First-principles data

Ti-V-Nb compound TiVNb16 in C2/m; r²SCAN; avg. NN distance at the V site (8 neighbors): 2.800 Å
Mo-V compound Mo5V in C2/m; r²SCAN; avg. NN distance at the V site (8 neighbors): 2.696 Å
Sc-V-Mo compound ScVMo4 in C2/m; r²SCAN; avg. NN distance at the V site (8 neighbors): 2.758 Å